Compound & Space group & Case & Theory & Remark & Specific surface energy [J/m^2] \\
\hline
Ti$_{2}$Pd$_{5}$(001) surface & C2/c & film thickness 7.1 Å & SevenNet-0 (machine-learned potential) & doubtful & 1.41 \\